With B3LYP, we obtain for stannite Cu2CdSnS4 [I-42m] a calculated E_LUMO − E_HOMO of 1.271 eV.

Calculations on Cu2HPS4 [P1] with DFT-PBEsol (remark: doubtful) yield a directionally averaged hole effective mass (harmonic mean) of 1.043 m₀.

With DFT-PBEsol, we obtain for a neutral Cu antisite on the Mg site in cubic ZnCuLaMg [F4̄3m] (32-atom cell) a near-Fermi-level density of states (DOS, window half-width ≈ 0.4 eV) of 0.558 states/eV per atom.

Calculations on the tetragonal CrMoTa₄ (110) surface [P4/mmm] (6.7 Å film) with r2SCAN+rVV10 yield a surface formation energy of 3.1 J m-2.

Calculations on the monoclinic Ru₂V₅ (100) surface [C2/m] (9.3 Å film) with r2SCAN+SOC yield a vacuum work function of 4.0 eV.

With DFT-HSE06, we obtain for rhombohedral Sn₂In₆Au₇ [R3] a near-Fermi-level density of states (DOS, window half-width ≈ 0.4 eV) of 0.325 states/eV per atom.

With PET-OMat-S (machine-learned potential), we obtain for a neutral Al vacancy defect in orthorhombic ordered CaGa₀.₅Al₀.₅ [Cmcm] (32-atom cell, from the pure elements) a ΔEf of 1.2 eV.

Calculations on Zr2S3OI4 [P1] with SevenNet-l3i5+D3(BJ) (machine-learned potential) yield a bulk modulus B0 of 18 GPa.

Calculations on a neutral S vacancy defect (site 3 of 3) in monoclinic Sn₂K₂S₅ [C2/c] (36-atom cell, from the pure elements) with optB86b-vdW (remark: doubtful: it includes the strain energy of another functional's geometry) yield a ΔEf of 1.3 eV.

With PET-MAD-S 1.6 (machine-learned potential), we obtain for the orthorhombic Al₃Ag₇ (110) surface [Pmm2] (9.4 Å film) a surface formation energy of 0.8 J m-2.

Calculations on PdCo3SiGe3 [Cm] with DFT-HSE06 (remark: doubtful: it includes the strain energy of another functional's geometry) yield an E_f of -0.1 eV/atom.

With r2SCAN+D3(BJ), we obtain for an atomically thin sheet of rhombohedral Y₂CI₂ [R3̄m] (1 layer) an E_f of -1.3 eV/atom.

Calculations on orthorhombic Cu₃Y₃CdMg₂ [Amm2] with DFT-PBEsol yield a bulk modulus B0 of 70 GPa.

With DFT (LDA), we obtain for tetragonal VCs₂Cl₄Br₂ [I4/mmm] (remark: doubtful: it includes the strain energy of another functional's geometry) an E_f of -1.7 eV/atom.

Calculations on the trigonal SnMn₂F₆ (112̄0) surface [P3̄1m] (5.5 Å film) with PBEsol+DMFT yield a largest local d moment surviving at long times in the paramagnet of 4.910 μ_B and a max. instantaneous d moment of 4.919 μ_B.

Calculations on a Sb substitutional on Bi in tetragonal Bi₂Mn₂Ba [I4/mmm] (1 in 10) with DFT-HSE06 (remark: not the ground state) yield a net spin magnetisation per cell of 49.24 μ_B and a largest on-site spin moment of 4.485 μ_B.